First-principles data

Calculations on the (112̄0) facet of WHfSi₂C₄ [P3m1] (t_film = 8.0 Å) with DFT-PBEsol yield an ionisation energy of 4.09 eV. With BEEF-vdW, we obtain for Bi₄Sr₈Rb₄O₁₉F [Fmmm] (remark: doubtful) a maximum site-projected spin moment of 0.024 μ_B. With DFT-PBEsol, we obtain for a neutral Sr vacancy (site 2 of 2) in Sr3Cu4As4 [P-3m1] (33-atom cell, from the pure elements) an energy of formation of 3.79 eV. Calculations on the (100) facet of Na₄OI₂ [I4/mmm] (t_film = 9.3 Å) with DFT-HSE06 yield a calculated bandgap energy of 3.32 eV. With BEEF-vdW, we obtain for a neutral Pt-on-Zn antisite defect in AlZn₂PdPt₂Ti₃ [Amm2] (27-atom host supercell) a density of states within about 0.4 eV of the Fermi energy of 0.752 states/eV per atom. With DFT-r2SCAN, we obtain for a Cd atom occupying an Ag lattice site in chalcopyrite AlAgTe₂ (1/8 substitution) a substitution energy E_sub of 0.95 eV. Calculations on Bi₄SnSc₅ [I4/m] with PET-MAD-S 1.6 (machine-learned potential) yield a bulk modulus B of 60 GPa. With PET-MAD-S 1.6 (machine-learned potential), we obtain for a Lu atom occupying an Y lattice site in CuY₂As₂ [P6₃/mmc] (1/12 substitution) a substitution energy E_sub of 0.32 eV. Calculations on a neutral Ru-on-Fe antisite defect (site 1 of 3) in Fe₃RuSr₄O₁₂ [P4/mmm] (40-atom host supercell) with DFT-r2SCAN (remark: doubtful) yield a density of states within about 0.4 eV of the Fermi energy of 0.175 states/eV per atom and a M_tot per cell of 31.33 μ_B. Calculations on a Mn atom occupying a Pt lattice site in Al₆Cu₂NiPt [Cm] (1/4 substitution) with DFT-PBEsol yield a substitution energy E_sub of 1.95 eV. With DFT-r2SCAN, we obtain for a neutral interstitial Li atom in Sn₃Br₂I₄ [P3̄m1] (vs. pure elements, 36 atoms/cell) (remark: doubtful: it includes the strain energy of another functional's geometry) an energy of formation of -0.37 eV. Calculations on the (100) surface of BaLaSi2 [Cmcm] (4.6 Å film) with DFT-PBEsol yield a calculated bandgap energy of 0.00 eV. With DFT (LDA), we obtain for the (101) surface of Mg2Sn5 [P4/mbm] (7.7 Å film) (remark: doubtful: it includes the strain energy of another functional's geometry) a surface energy of 0.68 J m⁻². Calculations on the (110) facet of Al₄CuNi₅ [P4/mmm] (t_film = 6.1 Å) with HSEsol (remark: doubtful: it includes the strain energy of another functional's geometry) yield a surface energy of 1.92 J m⁻². With DFT-PBEsol, we obtain for a neutral Bi-on-Sn antisite defect in BiSnSc₄N₂ [P6̄m2] (vs. pure elements, 32 atoms/cell) an energy of formation of 0.44 eV. Calculations on the (112̄0) facet of ZnK₄Sb₂ [R3̄m] (t_film = 5.9 Å) with DFT-HSE06 yield a calculated E_g (direct) of 1.234 eV.